{"formula": "amorphous Al/Si-doped ZrO2 (18 cation % Al and 6 cation % Si)", "xc": "r2SCAN meta-GGA", "remark": "a learned potential made the glass", "dielectric constant κ (static)": 20.879}
{"formula": "amorphous arsenic-sulfur (43 at.% As and 57 at.% S)", "xc": "r2SCAN+rVV10", "remark": "a learned potential made the glass; this method failed its lab check; its conductivities tend to be low", "Allen–Feldman thermal conductivity κAF at T = 600 K [W m⁻¹ K⁻¹]": 0.193}
{"formula": "amorphous indium-selenium (12 at.% In and 88 at.% Se)", "xc": "r2SCAN with HSE06's shift", "remark": "a learned potential made the glass", "optical constant n at 1550 nm": 2.811}
{"formula": "amorphous Si70Ta24Sc6 oxide", "xc": "a learned potential", "density [g/cm³]": 3.413, "number density [atoms/nm³]": 64.005, "mean cation coordination number": 4.331}
{"formula": "amorphous Zn-Sn-W-O (cation ratio Zn:Sn:W = 70:21:9)", "xc": "r2SCAN with HSE06's shift", "remark": "a learned potential made the glass", "optical constant n at 633 nm": 2.066}
{"formula": "copper-zirconium glass (71 at.% Cu and 29 at.% Zr)", "xc": "r2SCAN meta-GGA", "remark": "a learned potential made the glass; not converged", "S(300 K) [μV K⁻¹]": 1.9}
{"formula": "amorphous Zr-Ti-Y-O (cation ratio Zr:Ti:Y = 62:27:11)", "xc": "r2SCAN meta-GGA", "remark": "a learned potential made the glass", "dielectric constant κ (static)": 23.780}
{"formula": "amorphous tin-germanium-arsenic-tellurium (15 at.% Sn, 7 at.% Ge, 24 at.% As and 54 at.% Te)", "xc": "r2SCAN with HSE06's shift", "remark": "a learned potential made the glass; this method failed a lab check: Tauc gap, between like materials", "calculated E_Tauc [eV]": 0.470}